DFT results

r2SCAN run on Lu2InAl2 (P4/mbm) finished: crystal density = 7.78 g/cm3, decomposition energy (negative if stable) = 45 meV per atom, cohesive energy = 4.13 eV atom⁻¹, N(E_F) = 0.51 per eV per atom
r2SCAN run on Pa2VN3 (Immm) finished: crystal density = 11.47 g/cm3, decomposition energy (negative if stable) = 42 meV per atom, cohesive energy = 6.94 eV atom⁻¹, N(E_F) = 0.32 per eV per atom
r2SCAN+rVV10 run on α-cadmium(II) sulfate (Pmn2₁, orthorhombic) finished: crystal density = 4.82 g/cm3, decomposition energy (negative if stable) = -111 meV per atom, cohesive energy = 4.22 eV atom⁻¹ [expt.: density 4.69 g/cm³ (rhombic)]
r2SCAN run on Cs₃KO₂ (cesium potassium oxide) (R3̄m, rhombohedral) finished: crystal density = 3.91 g/cm3, decomposition energy (negative if stable) = 27 meV per atom, cohesive energy = 2.53 eV atom⁻¹
r2SCANh run on silver(I) sulfide (Ag₂S) (P2₁2₁2₁, orthorhombic) finished: crystal density = 7.47 g/cm3, decomposition energy (negative if stable) = 27 meV per atom [expt.: Ag2S (P21/c): density 7.3 g/cm³ (293 to 298 K)]
r2SCAN+U run on Na₂CaFe₂O₅ (sodium calcium iron oxide) (C2, monoclinic) finished: crystal density = 4.15 g/cm3
r2SCAN+rVV10 run on SrCuScTe₃ (strontium copper scandium telluride) (Cmcm, orthorhombic) finished: crystal density = 5.83 g/cm3, decomposition energy (negative if stable) = -10 meV per atom, cohesive energy = 4.27 eV atom⁻¹
PBE run on BeCs₂S₄Si (C2, monoclinic) finished: crystal density = 2.97 g/cm3, decomposition energy (negative if stable) = -20 meV per atom, cohesive energy = 3.91 eV atom⁻¹
r2SCAN+rVV10 run on CsFeCrF7 (P21) finished: crystal density = 4.27 g/cm3, decomposition energy (negative if stable) = 12 meV per atom, cohesive energy = 4.53 eV atom⁻¹
r2SCAN+rVV10 run on Sr₂SnS₄ (strontium tin sulfide) (Ama2, orthorhombic) finished: crystal density = 3.75 g/cm3, decomposition energy (negative if stable) = 20 meV per atom, cohesive energy = 4.46 eV atom⁻¹ [expt.: Sr2SnS4 (orthorhombic): density 3.66 g/cm³ (alternative orthorhombic cell, X-ray density)]
r2SCAN run on Sr2Ti2Sb2OF2 (I4/mmm) finished: crystal density = 5.30 g/cm3, N(E_F) = 0.24 per eV per atom
PBE run on LaPdCd₄ intermetallic (Cmcm, orthorhombic) finished: crystal density = 7.98 g/cm3, cohesive energy = 2.20 eV atom⁻¹, N(E_F) = 0.63 per eV per atom
r2SCAN run on thorium oxydifluoride (ThOF₂) (P6₃/m, hexagonal) finished: crystal density = 7.67 g/cm3, cohesive energy = 6.89 eV atom⁻¹ [expt.: ThOF2 (phase not stated): density 9.1 g/cm³]
r2SCAN run on KNa2AuH5 (I4/mcm) finished: crystal density = 3.51 g/cm3, decomposition energy (negative if stable) = 106 meV per atom, cohesive energy = 2.17 eV atom⁻¹, N(E_F) = 0.11 per eV per atom
r2SCAN run on CaGa₂Ge₂ (calcium gallium germanide) (P3̄m1, trigonal) finished: crystal density = 4.98 g/cm3, cohesive energy = 3.48 eV atom⁻¹, N(E_F) = 0.14 per eV per atom
r2SCAN run on BBa₂O₆Ta (Cmcm, orthorhombic) finished: crystal density = 6.08 g/cm3, decomposition energy (negative if stable) = 75 meV per atom, cohesive energy = 6.62 eV atom⁻¹
r2SCAN+rVV10 run on Cs₂HgO₄Si (C2, monoclinic) finished: crystal density = 6.29 g/cm3, decomposition energy (negative if stable) = 36 meV per atom, cohesive energy = 4.30 eV atom⁻¹
r2SCAN+U run on iron trifluoride (FeF₃) (I4/mcm, tetragonal) finished: crystal density = 3.38 g/cm3 [expt.: FeF3 (hexagonal): density 3.52 g/cm³]
r2SCAN run on Sr3(BO3)P (P63/mmc) finished: crystal density = 3.83 g/cm3, decomposition energy (negative if stable) = -44 meV per atom, cohesive energy = 5.51 eV atom⁻¹
vdW-DF3-opt2 run on hafnium dioxide (HfO₂) (P3̄m1, trigonal) finished: crystal density = 8.34 g/cm3, decomposition energy (negative if stable) = 299 meV per atom [expt.: HfO2 (phase not stated): density 10.2 g/cm³]
r2SCAN+U run on KCoMn₂O₆ (potassium cobalt manganese oxide) (C2/m, monoclinic) finished: crystal density = 3.77 g/cm3
PBE run on Zr₂MnCo₄Sn intermetallic (I4₁/amd, tetragonal) finished: crystal density = 8.27 g/cm3, decomposition energy (negative if stable) = 42 meV per atom, cohesive energy = 5.23 eV atom⁻¹, N(E_F) = 0.38 per eV per atom
r2SCAN+rVV10 run on Be₂ScAlTe₅ (beryllium scandium aluminum telluride) (P3m1, trigonal) finished: crystal density = 4.98 g/cm3, decomposition energy (negative if stable) = 76 meV per atom, cohesive energy = 3.82 eV atom⁻¹
r2SCAN+U+rVV10 run on LiFeMoI₆ (lithium iron molybdenum iodide) (P312, trigonal) finished: crystal density = 5.13 g/cm3, decomposition energy (negative if stable) = -8 meV per atom
r2SCAN+U run on Cl₂CrO (Immm, orthorhombic) finished: crystal density = 3.08 g/cm3, decomposition energy (negative if stable) = 108 meV per atom, N(E_F) = 0.15 per eV per atom
r2SCAN run on calcium ferrite-type AlGeNaO₄ finished: crystal density = 4.71 g/cm3, decomposition energy (negative if stable) = 53 meV per atom, cohesive energy = 5.23 eV atom⁻¹
r2SCAN run on GdNiPb intermetallic (Pnma, orthorhombic) finished: crystal density = 10.89 g/cm3, decomposition energy (negative if stable) = 8 meV per atom, cohesive energy = 4.29 eV atom⁻¹, N(E_F) = 0.56 per eV per atom
r2SCAN run on CoNi₂Be₅ intermetallic (P4/mmm, tetragonal) finished: crystal density = 5.45 g/cm3, decomposition energy (negative if stable) = 22 meV per atom, cohesive energy = 4.45 eV atom⁻¹, N(E_F) = 0.28 per eV per atom
r2SCAN run on BaHfF6 (R-3) finished: crystal density = 6.02 g/cm3, decomposition energy (negative if stable) = 20 meV per atom, cohesive energy = 5.87 eV atom⁻¹
PBE run on YAuGe (yttrium gold germanide) (P6₃/mmc, hexagonal) finished: crystal density = 9.17 g/cm3, cohesive energy = 4.47 eV atom⁻¹, N(E_F) = 0.39 per eV per atom
PBEsol run on CrBe₄Al intermetallic (P3m1, trigonal) finished: crystal density = 3.38 g/cm3, N(E_F) = 0.38 per eV per atom
r2SCAN run on NiMnO3 (Pm-3m) finished: crystal density = 5.53 g/cm3, decomposition energy (negative if stable) = 881 meV per atom, cohesive energy = 4.15 eV atom⁻¹, N(E_F) = 0.76 per eV per atom